LDA gives Ta<sub>3</sub>Co<sub>3</sub>Cu<sub>4</sub> [P3m1, no. 156] a density of states within about 0.2 eV of the Fermi level of 1.009 states/eV per atom, a spin polarisation near the Fermi level of -41.03 % and a largest spin moment on one atom of 1.586 μB.

HSE06 predicts that Ca2Au2AsSb [P3m1] (+1% biaxial strain in the (0001) plane) has a density of states within about 0.2 eV of the Fermi level of 0.035 states/eV per atom.

PBEsol gives CsInBiH [P3m1, no. 156] (ε<sub>biax</sub> = -1% in the (0001) plane) a volume of 32 Å³ per atom.

r²SCAN+D3(BJ) gives C4H9N5 [C2/c] (-1.5% biaxial strain in the (001) plane, other dimensions held) a mean electron effective mass of 3.88 electron masses.

PET-OMat-S (machine-learned potential) predicts that HfMnCoSn [F-43m, no. 216] (keeping the TiMnCoSn lattice) has a bulk modulus of 237 GPa.

optB88-vdW gives VCoGe2 [P4/nmm] (+0.5% biaxial strain in the (001) plane) a density of states within about 0.2 eV of the Fermi level of 0.814 states/eV per atom, an energy relative to the unstrained cell of 0.618 meV/atom and a mean in-plane stress, positive in tension of 1.287 GPa.

PET-OMat-S (machine-learned potential) predicts that WTl$_{2}$Br$_{6}$ [Fm$\bar{3}$m, #225] ((111) in-plane biaxial strain of -3%) has an energy relative to the unstrained cell of 5.362 meV/atom and a mean in-plane stress, positive in tension of -0.933 GPa.

PBEsol gives Mg<sub>4</sub>HfAg<sub>5</sub> [P4/mmm, no. 123] a reflectance at 589 nm of 69.88 %, a refractive index at 589 nm of 1.990, an extinction coefficient at 589 nm of 4.182, a refractive index at 193 nm of 0.858 and an extinction coefficient at 193 nm of 1.427.